First-principles data

r²SCAN run on Y₃ScP₄ (Pm3̄m, No. 221) finished: volume = 22.0 Å³ per atom